At the r²SCAN+rVV10 with HSE06 band edges level, SnS2 on GaS (remark: this method failed a lab check: barrier for holes) shows a barrier height for holes going from GaS to SnS₂ of 0.569 eV. According to r²SCAN with HSE06 band edges, Y₃Si₅ on Ge (111) has an electron Schottky barrier of 0.108 eV and a hole Schottky barrier of 0.545 eV. At the r²SCAN+rVV10 with HSE06 band edges level, the AlGaN₂ (100) (Pmc2₁) [wurtzite (11-20)]/ZnGeP₂ (100) (I4̄2d) interface shows a barrier height for holes going from AlGaN₂ to ZnGeP₂ of -1.47 eV and a barrier height for electrons going from ZnGeP₂ to AlGaN₂ of 1.05 eV. At the r²SCAN+rVV10 with HSE06 band edges level, a film of TiC (100) (Fm3̄m) on SiC₂N₄ (100) (Pn3̄m) (remark: this method failed a lab check: a barrier's change between two metals on one substrate) shows an electron Schottky barrier of 3.62 eV and a hole Schottky barrier of 1.95 eV.